The etch step (*O)2Si(OH)2 + HF(g) → (*O)SiF(OH)2 + *OH (HF breaking the Si-O back bond; once the site has reacted with 1 H2O) on (101)-oriented α-cristobalite SiO2 with 4.9 single surface silanol groups per square nanometer (1.63 nm² cell) was studied in r²SCAN+rVV10, where its HOMO level of the slab before the etch step (E_vac = 0) equals -8.41 eV, its lowest unoccupied orbital energy of the initial slab on the absolute vacuum scale equals -1.82 eV and its Δμ_z per cell (TS − initial surface, z pointing out of the surface) equals 0.11 e Å. Within r²SCAN+rVV10, the etch step F2(g) → F (on a further Si and a further Si) + F (on the site's neighbour Si), with the surface's Si-Si parted (the first reaction of F2 near the Si-Si back bond of (*Si)2(*SiF)SiF; biaxially strained by +2%) on Si(100)-(2×1), with one F on each dimer atom (1.23 nm² cell) (remark: its k-points omit Γ, so the gap may be too wide) is found to have a HOMO level of the slab before the etch step (E_vac = 0) of -6.90 eV and a lowest unoccupied orbital energy of the initial slab on the absolute vacuum scale of -5.51 eV. Within r²SCAN+rVV10, the reaction Hf(NMe2)4 → Hf(NMe2)3* + NMe2* (dissociative adsorption) on bare a-HfO2 (1.19 nm² cell) (remark: one patch of a glass that a learned potential made) is found to have an E_HOMO (slab, vs. vacuum, before reaction) of -7.09 eV, a position of the initial slab's lowest empty electronic state relative to E_vac of -2.84 eV and a change in the cell's outward dipole (with the products adsorbed, from the surface before the step) of 0.95 e Å. Within HSE06//r²SCAN+rVV10, O-covered diamond(100) at 4.0 O atoms/nm², starting from the clean (2×1) symmetric-dimer surface (1.01 nm² cell) (remark: a rebuilt layer, which a real surface needn't reach; r2SCAN+rVV10 missed its lab check on level shifts; r2SCAN+rVV10's magnetism here may be an artefact) is found to have a slab VBM vs. vacuum of -7.45 eV and a conduction band minimum of the slab relative to vacuum of -4.75 eV. The etch step (*N)3Si(NH2) + HF(g) + NH3(g) → (*N)2SiF(NH2) + *NH + NH3(g) (HF breaking the Si-N back bond, with NH3 as the proton's relay) on a-Si3N4 (NH2 areal density = 4.3 nm⁻², NH areal density = 4.3 nm⁻²) (at the Si that starts bonded to N at 1.72, N at 1.75, N at 1.77 and N at 1.77 Å, whose 1.77 Å bond breaks, 1.16 nm² cell) was studied in r²SCAN+rVV10 (remark: one patch of a glass that a learned potential made; one site of one small amorphous model; the surface is metastable, as it has a lower form), where its HOMO level of the slab before the etch step (E_vac = 0) equals -4.52 eV and its lowest unoccupied orbital energy of the initial slab on the absolute vacuum scale equals -0.78 eV. The etch step (*Ge)2(*GeH)GeF + HF(g) → (*Ge)(*GeH)GeF2 + *GeH (HF breaking the Ge-Ge back bond) on Ge(100)-(2×1), with one H on each dimer atom (1.28 nm² cell) was studied in r²SCAN+rVV10 (remark: its k-points omit Γ, so the gap may be too wide), where its HOMO level of the slab before the etch step (E_vac = 0) equals -5.22 eV and its lowest unoccupied orbital energy of the initial slab on the absolute vacuum scale equals -3.83 eV. Within r²SCAN+rVV10, the etch step (*Ge)(*GeH)(*Si)Si(OH) + HF(g) + H2O(g) → (*Ge)(*GeH)(*Si)SiF + H2O(g) + H2O(g) (HF replacing OH, with H2O as the proton's relay) on Si0.5Ge0.5(100) with Si–OH and Ge–H on every dimer, alternating between the two sides of the row (at the Si that starts bonded to O at 1.66, Si at 2.36, Ge at 2.40 and Ge at 2.47 Å, whose 1.66 Å bond breaks, 1.22 nm² cell) (remark: its k-points omit Γ, so the gap may be too wide; one random arrangement of the alloy) is found to have a HOMO level of the slab before the etch step (E_vac = 0) of -4.73 eV, a lowest unoccupied orbital energy of the initial slab on the absolute vacuum scale of -3.24 eV, an E_HOMO of the reacted slab (E_vac = 0, any gas product removed) of -4.90 eV and a lowest unoccupied eigenvalue of the reacted slab, referenced to the vacuum level, with no gas-phase products present of -3.41 eV. Within HSE06//r²SCAN+rVV10, initially clean m-ZrO2(-111) after O → 2 Br exchange at 0.8 O sites per nm² (1.33 nm² cell) is found to have a slab VBM vs. vacuum of -7.47 eV and a conduction band minimum of the slab relative to vacuum of -2.81 eV.